First-principles data

- rhombohedral perovskite LaAlO3, chlorine incorporated on the oxygen sublattice: HSE06 + a hydrogenic model with r2SCAN's band mass (remark: r2SCAN misplaces the host's 4f levels; the host's gap may be too narrow; this method missed its lab check) (0/+) CTL above the VBM 5.41 eV, (0/+) CTL below the CBM 0.01 eV
- B on P's site in free-standing monolayer phosphorene: r2SCAN+rVV10 (remark: such values missed their lab check) (-/0) CTL above the VBM 1.16 eV, (-/0) CTL below the CBM -0.13 eV, ε(0/-1) vs. vacuum -4.04 eV
- Hf adatom on free-standing monolayer InSe: r2SCAN+rVV10 + spin-orbit coupling (remark: the same atoms are lower as another defect; such values missed their lab check) (0/+) CTL above the VBM 0.51 eV, (0/+) CTL below the CBM 1.54 eV, ε(+1/0) vs. vacuum -5.73 eV
- tetragonal GeSi3 (P-4m2, #115), platinum incorporated on the silicon sublattice, an ordered alloy, on the 1c site with 4 Si neighbours at a mean 2.36 Å: r2SCAN with HSE06 band edges (remark: spin-orbit coupling matters here, and is left out; less sure for a partly filled d or f shell; this method missed its lab check) (0/+) CTL above the VBM 0.33 eV, (0/+) CTL below the CBM 0.59 eV, (-/0) CTL above the VBM 0.72 eV, (-/0) CTL below the CBM 0.21 eV
- 4H-SiC, rhenium incorporated on the silicon sublattice, on the quasi-cubic site of Si, net spin 1 μB at charge +2 and 2 μB at charge +1: DD-r2SCAN (+/2+) CTL above the VBM 0.25 eV, (+/2+) CTL below the CBM 3.25 eV
- beta-Si3N4 (P63/m, #176), complex formed by the nitrogen vacancy and oxygen incorporated on the nitrogen sublattice, in its lowest form at each charge: DFT-r2SCAN (remark: its two charges lie on unlike sites or axes; not checked against measurements) (-/0) CTL above the VBM 3.39 eV, dε(0/-1)/dP, referenced to the VBM 5 meV/GPa, pressure derivative of the (0/-1) level depth below the conduction-band minimum 9 meV/GPa
- cubic BAs (F-43m), interstitial Fe: DD-RSH-CAM (remark: a lower state may be missing; less sure for a partly filled d or f shell; a charge may not be stable; this method missed its lab check) (+/2+) CTL above the VBM 0.00 eV, (+/2+) CTL below the CBM 1.79 eV
- wurtzite GaN (P63mc, #186), complex formed by the nitrogen vacancy and magnesium incorporated on the gallium sublattice, in its lowest form at each charge: DD-r2SCAN (remark: its two charges lie on unlike sites or axes; not checked against measurements) (0/2+) CTL above the VBM 0.95 eV, dε(+2/0)/dP, referenced to the VBM -36 meV/GPa, pressure derivative of the (+2/0) level depth below the conduction-band minimum 73 meV/GPa
- interstitial O in amorphous Ga-Zn oxide (Ga:Zn = 5:1), at a site where it rests at charge 0 as a peroxide ion, with O bonded to Ga at 1.93 Å, Ga at 1.95 Å, and O bonded to Ga at 2.02 Å, Ga at 2.04 Å: DFT-HSE06 (remark: a learned potential made the glass; not checked against measurements, and a related check on crystals missed; one site in one model; includes a lasting rearrangement of the glass) (2-/0) CTL above the VBM 1.57 eV
- zincblende GaSb, ruthenium incorporated on the gallium sublattice: r2SCAN+rVV10 with HSE06 band edges (remark: an unsure finite-size correction; spin-orbit coupling matters here, and is left out; less sure for a partly filled d or f shell; a charge may not be stable; not converged with the cell's size) (-/0) CTL above the VBM 0.81 eV, (-/0) CTL below the CBM 0.07 eV
- rutile SnO2, iridium incorporated on the tin sublattice: DD-RSH-CAM (remark: spin-orbit coupling matters here, and is left out; less sure for a partly filled d or f shell; the host's gap may be too wide) (+/2+) CTL above the VBM 0.94 eV, (+/2+) CTL below the CBM 3.20 eV, (0/+) CTL above the VBM 2.46 eV, (0/+) CTL below the CBM 1.68 eV, (-/0) CTL above the VBM 3.79 eV, (-/0) CTL below the CBM 0.35 eV
- alpha-quartz SiO2 (P3221, #154), native silicon interstitial, net spin 0 μB at charge +2 and 1 μB at charge +1, in a metastable form at charge +2: DFT-HSE06 (+/2+) CTL above the VBM 3.70 eV, (+/2+) CTL below the CBM 4.12 eV
- orthorhombic Si2CN4 (Aea2, #41), boron incorporated on the nitrogen sublattice, on the 8b site with 1 C neighbours at a mean 1.21 Å: DFT-HSE06 (remark: the carriers may be the host's own; a charge may not be stable; the host's gap may be too narrow) (2-/-) CTL above the VBM 4.64 eV, (2-/-) CTL below the CBM 1.17 eV
- monoclinic As2Se3, gallium incorporated on the arsenic sublattice, on the 4e site with 3 Se neighbours at a mean 2.42 Å: r2SCAN+rVV10 with HSE06 band edges (remark: a charge may not be stable; a lower state may be missing) (2-/0) CTL above the VBM 1.92 eV, (2-/0) CTL below the CBM 0.08 eV
- corundum (Al2O3), aluminum vacancy, net spin 2 μB at charge +1 and 3 μB at charge 0, in a metastable form at charge +1: HISS (remark: may be a broken-symmetry spin state; the spin is unsure; this method missed its lab check) (0/+) CTL above the VBM 1.48 eV, (0/+) CTL below the CBM 7.96 eV
- 2H-WS2, bromine incorporated on the sulfur sublattice: DD-RSH-CAM (remark: this method missed its lab check) (0/+) CTL above the VBM 1.11 eV, (0/+) CTL below the CBM 0.51 eV